Simulation summary

| Compound | Symmetry | Functional | Atomic volume [Å^3/atom] |
|---|---|---|---|
| monoclinic Mn2RhSe4 | Cm | r2SCAN meta-GGA | 20.1 |